Calculated properties

compound	space group	method	result	lab value
Rb2AuIrBr6	Fm-3m	r2SCAN+rVV10	density 5.93 g/cm³; energy above competing phases 117 meV/atom; cohesive energy 3.09 eV/atom; states at Fermi level 0.12 per eV per atom	-
orthorhombic La<sub>3</sub>Si<sub>2</sub>	No. 65	DFT (r2SCAN)	density 5.44 g/cm³; cohesive energy 4.83 eV/atom; states at Fermi level 0.875 per eV per atom	La3Si2 (P4/mbm): density = 5.633 g/cm³ (X-ray)
PbBeF4	I41/a	DFT (r2SCAN)	density 6.33 g/cm³; energy above competing phases 12 meV/atom; cohesive energy 4.74 eV/atom	-
KIO3	Pna21	r2SCAN+rVV10	density 4.13 g/cm³; energy above competing phases -98 meV/atom; cohesive energy 3.23 eV/atom	KIO3 (P1): density = 3.9 g/cm³ (293 to 298 K)
orthorhombic SnInNaO<sub>4</sub>	No. 62	DFT (r2SCAN)	density 6.12 g/cm³; energy above competing phases 31 meV/atom; cohesive energy 4.45 eV/atom	-
orthorhombic Ir<sub>2</sub>PrB<sub>2</sub>	No. 70	DFT (r2SCAN)	density 12.00 g/cm³; energy above competing phases -67 meV/atom; states at Fermi level 0.41 per eV per atom	-
trigonal TiBF	No. 164	r2SCAN+rVV10	density 4.24 g/cm³; energy above competing phases 76 meV/atom; cohesive energy 6.17 eV/atom; states at Fermi level 0.27 per eV per atom	-
monoclinic Al<sub>2</sub>Cr<sub>3</sub>Si<sub>4</sub>	No. 5	DFT (r2SCAN)	density 4.83 g/cm³; energy above competing phases 43 meV/atom; cohesive energy 4.24 eV/atom; states at Fermi level 0.21 per eV per atom	-